Within DFT-HSE06, CuMnPd2 (space group Fm-3m, #225) (remark: without LO-TO splitting) is found to have an ω_max(Γ) of 213 1/cm.

CV2 (space group P-3m1) (+3.6% shear strain between [0001] and [1-100]) was studied in DFT-r2SCAN, where its average DOS within approximately ±0.2 eV of the Fermi level equals 0.467 states/eV per atom, its average Fermi velocity equals 2.471 10⁵ m/s, its E_strain equals 2.489 meV atom⁻¹ and its shear stress equals 1.237 GPa.